Simulation summary

r2SCAN + spin-orbit coupling + Boltzmann transport with a constant mean free path gives Heusler LiNi2Sn (r2SCAN structure) (remark: the same calculation in r2SCAN missed its lab check; the lattice has imaginary phonons at 295 K in one or more functionals) a nH(295 K) from the magnitude of the mean Hall coefficient of 68.7 ×10²² cm⁻³ and a μH/λ at 295 K (mean free path λ in nm) of 0.123 cm² V⁻¹ s⁻¹. r2SCAN + spin-orbit coupling + Boltzmann transport with a constant mean free path gives hexagonal LaPdTl [#189] (r2SCAN structure) (remark: the same calculation in r2SCAN missed its lab check; so anisotropic that a polycrystal's value can lie far from the mean) a nH(295 K) from the magnitude of the mean Hall coefficient of 1.14 ×10²² cm⁻³ and a μH/λ at 295 K (mean free path λ in nm) of 2.55 cm² V⁻¹ s⁻¹. HSE06 + Boltzmann transport with a constant mean free path gives tetragonal La2NiGa10 [#139] (r2SCAN structure) (remark: the same calculation in r2SCAN missed its lab check; so anisotropic that a polycrystal's value can lie far from the mean) a nH(295 K) from the magnitude of the mean Hall coefficient of 0.668 ×10²² cm⁻³ and a μH/λ at 295 K (mean free path λ in nm) of 3.34 cm² V⁻¹ s⁻¹. LAK + Boltzmann transport with a constant mean free path gives cubic LuGa3 [#221] (r2SCAN structure) (remark: the same calculation in r2SCAN missed its lab check) a nH(295 K) from the magnitude of the mean Hall coefficient of 8.60 ×10²² cm⁻³ and a μH/λ at 295 K (mean free path λ in nm) of 0.787 cm² V⁻¹ s⁻¹. r2SCAN + spin-orbit coupling + Boltzmann transport with a constant mean free path predicts that orthorhombic Pd2Zn [#62] (r2SCAN structure, axes b < a < c) (remark: the same calculation in r2SCAN missed its lab check) has a nH(295 K) from the magnitude of the mean Hall coefficient of 3.34 ×10²² cm⁻³ and a μH/λ at 295 K (mean free path λ in nm) of 1.08 cm² V⁻¹ s⁻¹. r2SCAN + spin-orbit coupling + Boltzmann transport with a constant mean free path gives cubic lanthanum dihydride (r2SCAN structure) (remark: the same calculation in r2SCAN missed its lab check) a nH(295 K) from the magnitude of the mean Hall coefficient of 44.0 ×10²² cm⁻³ and a μH/λ at 295 K (mean free path λ in nm) of 0.0817 cm² V⁻¹ s⁻¹. r2SCAN + spin-orbit coupling + Boltzmann transport with a constant mean free path predicts that C11b molybdenum disilicide (r2SCAN structure) (remark: the same calculation in r2SCAN missed its lab check) has a nH(295 K) from the magnitude of the mean Hall coefficient of 1.17 ×10²² cm⁻³ and a μH/λ at 295 K (mean free path λ in nm) of 0.902 cm² V⁻¹ s⁻¹. LAK + Boltzmann transport with a constant mean free path gives tetragonal LaRu2Si2 [#139] (r2SCAN structure) (remark: the same calculation in r2SCAN missed its lab check; so anisotropic that a polycrystal's value can lie far from the mean) a nH(295 K) from the magnitude of the mean Hall coefficient of 2.50 ×10²² cm⁻³ and a μH/λ at 295 K (mean free path λ in nm) of 1.51 cm² V⁻¹ s⁻¹. LAK + Boltzmann transport with a constant mean free path gives half-Heusler MgCuBi [F-43m] (r2SCAN structure) (remark: the same calculation in r2SCAN missed its lab check) a nH(295 K) from the magnitude of the mean Hall coefficient of 5.11 ×10²² cm⁻³ and a μH/λ at 295 K (mean free path λ in nm) of 0.370 cm² V⁻¹ s⁻¹. HSE06 + Boltzmann transport with a constant mean free path gives CaNiGe2 [Cmcm] (r2SCAN structure, axes c < a < b) (remark: the same calculation in r2SCAN missed its lab check) a nH(295 K) from the magnitude of the mean Hall coefficient of 3.89 ×10²² cm⁻³ and a μH/λ at 295 K (mean free path λ in nm) of 1.16 cm² V⁻¹ s⁻¹. r2SCAN + spin-orbit coupling + Boltzmann transport with a constant mean free path predicts that cubic NaAg2 [#227] (r2SCAN structure) (remark: the same calculation in r2SCAN missed its lab check) has a nH(295 K) from the magnitude of the mean Hall coefficient of 3.64 ×10²² cm⁻³ and a μH/λ at 295 K (mean free path λ in nm) of 1.24 cm² V⁻¹ s⁻¹. r2SCAN + Boltzmann transport with a constant mean free path predicts that B2 ScCu (r2SCAN structure) (remark: this method missed its lab check; the bands' parts of the mean Hall coefficient nearly cancel, so unequal scattering could change even its sign) has a nH(295 K) from the magnitude of the mean Hall coefficient of 20.9 ×10²² cm⁻³ and a μH/λ at 295 K (mean free path λ in nm) of 0.320 cm² V⁻¹ s⁻¹. LAK + Boltzmann transport with a constant mean free path gives Sc3RhC4 [C2/m] (r2SCAN structure, axes c < a < b) (remark: the same calculation in r2SCAN missed its lab check; so anisotropic that a polycrystal's value can lie far from the mean) a nH(295 K) from the magnitude of the mean Hall coefficient of 0.545 ×10²² cm⁻³ and a μH/λ at 295 K (mean free path λ in nm) of 2.82 cm² V⁻¹ s⁻¹. PBEsol + Boltzmann transport with a constant mean free path predicts that B2 MgRh (r2SCAN structure) (remark: the same calculation in r2SCAN missed its lab check) has a nH(295 K) from the magnitude of the mean Hall coefficient of 6.02 ×10²² cm⁻³ and a μH/λ at 295 K (mean free path λ in nm) of 1.36 cm² V⁻¹ s⁻¹. r2SCAN + Boltzmann transport with a constant mean free path predicts that cubic PtHg4 [#229] (r2SCAN structure) (remark: this method missed its lab check) has a nH(295 K) from the magnitude of the mean Hall coefficient of 0.393 ×10²² cm⁻³ and a μH/λ at 295 K (mean free path λ in nm) of 4.80 cm² V⁻¹ s⁻¹. r2SCAN + spin-orbit coupling + Boltzmann transport with a constant mean free path gives La5Ru3Al2 [I213] (r2SCAN structure) (remark: the same calculation in r2SCAN missed its lab check) a nH(295 K) from the magnitude of the mean Hall coefficient of 4.58 ×10²² cm⁻³ and a μH/λ at 295 K (mean free path λ in nm) of 0.432 cm² V⁻¹ s⁻¹. HSE06 + Boltzmann transport with a constant mean free path gives Zr2Ni2Sn [P4/mbm] (r2SCAN structure) (remark: the same calculation in r2SCAN missed its lab check; the mean Hall coefficient's sign depends on the scattering that is assumed; so anisotropic that a polycrystal's value can lie far from the mean) a nH(295 K) from the magnitude of the mean Hall coefficient of 1.61 ×10²² cm⁻³. r2SCAN + Boltzmann transport with a constant mean free path predicts that tetragonal HfSiTe (hafnium silicon telluride) [#129] (r2SCAN structure) (remark: this method missed its lab check; without dispersion, so weakly bound layers or chains may lie too far apart; so anisotropic that a polycrystal's value can lie far from the mean) has a nH(295 K) from the magnitude of the mean Hall coefficient of 1.00 ×10²² cm⁻³ and a μH/λ at 295 K (mean free path λ in nm) of 2.20 cm² V⁻¹ s⁻¹. r2SCAN + Boltzmann transport with a constant mean free path predicts that tetragonal LaCu2Si2 [#139] (r2SCAN structure) (remark: this method missed its lab check) has a nH(295 K) from the magnitude of the mean Hall coefficient of 1.85 ×10²² cm⁻³ and a μH/λ at 295 K (mean free path λ in nm) of 2.21 cm² V⁻¹ s⁻¹. PBEsol + Boltzmann transport with a constant mean free path gives cubic Sc3GaC [#221] (r2SCAN structure) (remark: the same calculation in r2SCAN missed its lab check; its Fermi surface is small, so slight doping could change this greatly) a nH(295 K) from the magnitude of the mean Hall coefficient of 0.0513 ×10²² cm⁻³ and a μH/λ at 295 K (mean free path λ in nm) of 4.56 cm² V⁻¹ s⁻¹. PBEsol + Boltzmann transport with a constant mean free path predicts that cubic ReAl12 [#204] (r2SCAN structure) (remark: the same calculation in r2SCAN missed its lab check) has a nH(295 K) from the magnitude of the mean Hall coefficient of 0.730 ×10²² cm⁻³ and a μH/λ at 295 K (mean free path λ in nm) of 3.70 cm² V⁻¹ s⁻¹. HSE06 + Boltzmann transport with a constant mean free path gives D011 Al3Ni (r2SCAN structure, axes c < a < b) (remark: the same calculation in r2SCAN missed its lab check) a nH(295 K) from the magnitude of the mean Hall coefficient of 1.54 ×10²² cm⁻³ and a μH/λ at 295 K (mean free path λ in nm) of 2.67 cm² V⁻¹ s⁻¹. LAK + Boltzmann transport with a constant mean free path gives tetragonal LuB4 (lutetium tetraboride) [#127] (r2SCAN structure) (remark: the same calculation in r2SCAN missed its lab check; so anisotropic that a polycrystal's value can lie far from the mean) a nH(295 K) from the magnitude of the mean Hall coefficient of 1.31 ×10²² cm⁻³ and a μH/λ at 295 K (mean free path λ in nm) of 1.67 cm² V⁻¹ s⁻¹. HSE06 + Boltzmann transport with a constant mean free path predicts that hexagonal Zr5GeSb3 [#193] (r2SCAN structure) (remark: the same calculation in r2SCAN missed its lab check) has a nH(295 K) from the magnitude of the mean Hall coefficient of 0.459 ×10²² cm⁻³ and a μH/λ at 295 K (mean free path λ in nm) of 5.37 cm² V⁻¹ s⁻¹.